We ran r2SCAN+rVV10 on SrCaIrAl (R3m) and found that its CIELAB lightness L* is 72, its CIELAB a* is -2, its b* value is -8 and its metric chroma C*ab is 9. When NaW7O17(PO4)2 (P1) is calculated with r2SCAN+U, the volume magnetization μ0M is 0.005 T and the spin polarization at EF is 30 %. We ran DFT-r2SCAN on Gd3AgO6 (P-1) and found that its energy separation to the next valence band of the same spin is 0.14 eV. When Rb2NaAlAs2 (Ibam) is calculated with r2SCAN+rVV10, the electron effective mass m* is 0.18 m0. When Fr2LiEuCl6 (Fm-3m) is calculated with r2SCAN+rVV10, the shortest Li–Cl distance is 2.58 Å, the shortest Eu–Cl distance is 2.68 Å and the shortest Fr–Cl distance is 3.72 Å. When Zr6SnBi (Pm-3) is calculated with DFT-r2SCAN, the CIELAB lightness L* is 78, the CIELAB a* is 3, the b* value is 9 and the metric chroma C*ab is 10. When Fe3Pt (R-3m) is calculated with DFT-r2SCAN, the R(450 nm) is 52 %, the R(550 nm) is 57 %, the R(633 nm) is 58 % and the R(650 nm) is 58 %. When Cs3PaU2As6 (C2/m) is calculated with r2SCAN+rVV10, the electron effective mass m* is 17.00 m0. We ran r2SCAN shifted to the HSE06 gap on Li2ZnRhF8 (Cmmm) and found that its refractive index na at 589 nm is 1.84, its refractive index at 589 nm for light polarized along b is 1.73 and its refractive index along the c axis at 589 nm is 1.71. We ran DFT-r2SCAN on Zr2Co2Zn (P4/mbm) and found that its partial DOS of Zr 4d states at EF per eV and Zr atom is 0.73, its partial DOS of Co 3d states at EF per eV and Co atom is 0.42 and its partial DOS of Zn 3d states at EF per eV and Zn atom is 0.012. We ran r2SCAN+rVV10 on NaSn2SbCl8 (P2/m) and found that its electron effective mass m* is 0.74 m0. When VW6Mo (P4/mmm) is calculated with DFT-r2SCAN, the V 3d electron count per atom (filled states) is 3.9, the occupied V 3d band center relative to the Fermi level is -1.98 eV, the W 5d electron count per atom (filled states) is 4.9, the occupied W 5d band center relative to the Fermi level is -2.97 eV, the Mo 4d electron count per atom (filled states) is 5.2 and the occupied Mo 4d band center relative to the Fermi level is -3.05 eV. We ran r2SCAN+rVV10 on RbTlCdSe2 (C2/m) and found that its me*[001] is 0.35 m0, its me* along b is 0.44 m0 and its effective electron mass along a* is 20 m0. We ran DFT-r2SCAN on Y3Zn4Sn2 (C2/m) and found that its ε2 at 0.5 eV excluding the intraband (Drude) term is 41, its ε2 at 0.75 eV excluding the intraband (Drude) term is 20, its ε2 at 1 eV excluding the intraband (Drude) term is 23, its ε2 at 1.25 eV excluding the intraband (Drude) term is 29, its ε2 at 1.5 eV excluding the intraband (Drude) term is 24 and its ε2 at 2 eV excluding the intraband (Drude) term is 18. We ran DFT-r2SCAN on MgRh2Al (P4/mmm) and found that its average Bader volume per Mg atom is 5.0 Å3, its average Bader volume per Rh atom is 22.6 Å3 and its average Bader volume per Al atom is 5.3 Å3. When TaFe4Pd (F-43m) is calculated with DFT-r2SCAN, the size of the spin moment per tantalum atom with spin-orbit interaction included is 0.69 μB, the size of the spin moment per iron atom with spin-orbit interaction included is 2.59 μB, the size of the spin moment per palladium atom with spin-orbit interaction included is 0.22 μB and the net spin moment with SOC is 9.22 μB per formula unit. We ran r2SCAN+rVV10 on rocksalt cerium monotelluride and found that its net magnetization is 0.65 Bohr magnetons per atom. When La8GeSe7 (Fm-3m) is calculated with r2SCAN+rVV10, the wavelength of the dip in R(λ) is 740 nm and the dip reflectance is 22 %. When Rb4Ce3PaS8 (R-3m) is calculated with r2SCAN+rVV10, the net magnetization is 0.31 Bohr magnetons per atom. We ran DFT-r2SCAN on AgIrF6 (I-4m2) and found that its net magnetization is 0.00 Bohr magnetons per atom. We ran r2SCAN+rVV10 on BiPtTe (P3m1) and found that its bulk modulus B is 58 GPa. We ran r2SCAN shifted to the HSE06 gap on strontium peroxide (SrO2) (C2/c) and found that its absorption threshold for vertical transitions at α = 1 μm⁻¹ is 5.52 eV, its calculated onset–gap separation (E_onset − E_gap) is 0.42 eV, its absorption threshold for vertical transitions at α = 10 μm⁻¹ is 5.73 eV, its direct optical absorption coefficient α at λ = 589 nm is 0.00 per μm and its η_max of an ideal 0.5 μm thick solar cell (direct transitions only) is 0.0 %. We ran DFT-r2SCAN on Pt2Zn3Sn2 (P6_3/mmc) and found that its real part of the dielectric function at 633 nm is -4.1 and its absorptive part ε2 of the complex permittivity for 633 nm light is 21. We ran DFT-r2SCAN on Rh2IrPt9 (P4/mmm) and found that its size of the spin moment per rhodium atom with spin-orbit interaction included is 0.32 μB, its size of the spin moment per platinum atom with spin-orbit interaction included is 0.11 μB and its net spin moment with SOC is 1.67 μB per formula unit.